DFT results

crystal & symmetry & case & method & remark & distance from P to Si (the nearest Si among the neighbors of P and of its starting site) [Å] & stretching force constant between P and Si (the nearest Si among the neighbors of P and of its starting site) [eV/Å²] & distance from P to Si (the 2nd to 3rd nearest Si among the neighbors of P and of its starting site) [Å] & stretching force constant between P and Si (the 2nd to 3rd nearest Si among the neighbors of P and of its starting site) [eV/Å²] \\
\hline
β-Si3N4 & P6_3/m, No. 176 & P(N) defect, 6h N site, neutral, P relaxed off the site & HSE06 & its small supercell probably lowers the symmetry & 2.09 & 17.9 & 2.10 & 16.9 \\